Calculated properties

compound  space group  functional  remark  formation energy from the elements [eV per atom]
FrBiBr6  No. 148  SOGGA  -  -0.8
Sr2PtPd3  No. 166  BLYP  doubtful: it includes the strain energy of another functional's geometry  -0.8
RuNi2Cu  No. 187  r2SCAN  -  0.1
Al3BN2Sb2  No. 156  MACE-MPA-0 (machine-learned potential)  -  -0.3
HfScAu8Zn2  No. 2  r2SCAN+D3(BJ)+SOC  doubtful: it includes the strain energy of another functional's geometry  -0.5
Al2Si2TeS  No. 10  r2SCAN+rVV10  -  -0.5
CrPt5  P4/mmm  MS-B86bl  doubtful: it includes the strain energy of another functional's geometry  -0.1
AuCu5  No. 189  r2SCAN+SOC  -  0.0